Calculated properties

otherwise H-passivated Si(001)-(2×1) surface, band of the Si-O stretch of OH bonded to Si (mixed with the bend of OH bonded to Si; motion of the slab's own bonds; the higher in wavenumber of 2 such; one mode per cell) at the reacting site after the step H2O(g) → OH* + H* (at the two atoms of one dimer (bare Si and bare Ge)), supercell cross-section 2.4 nm² / rev-vdW-DF2 (remark: the product may have lower forms) / vibrational frequency in the harmonic approximation: 851 cm^-1
InF3(01-12), ligand transfer F* + SiCl4 → Cl* + SiFCl3, which hands Cl to a top In atom (originally bonded to 6 F; already with 1 Cl in place of as many F), 1.17 nm² cell / transition-state theory on HSE06-D3(BJ)//r2SCAN+rVV10 (remark: r2SCAN+rVV10 missed its lab check on barriers; a lower path may exist) / log10 r (r in s⁻¹ per free site) from the gas phase at 1 Torr, 150 °C: -2.0 / log10 r (r in s⁻¹ per free site) from the gas phase at 1 Torr, 250 °C: -1.3 / log10 r (r in s⁻¹ per free site) from the gas phase at 1 Torr, 350 °C: -0.9 / log10 of the rate constant (s⁻¹) from the adsorbed state at 150 °C: 3.8 / log10 of the rate constant (s⁻¹) from the adsorbed state at 250 °C: 5.4 / log10 of the rate constant (s⁻¹) from the adsorbed state at 350 °C: 6.5